{"formula": "an extra Sr atom in organosilicate glass (SiCOH) with CH2 as a quarter of its bridges", "case": "charge 0, mean over cells' lowest sites", "xc": "r2SCAN", "remark": "this method missed its lab check; the glass is a bond-switching model", "distance from Sr to its nearest atom [Å]": 2.33}